Computed values

## Zn2PN3 in Cmc21, -2.4% uniaxial strain along [100]
DD-r2SCANH results
calculated lowest direct band-gap energy E_dir: 5.444 eV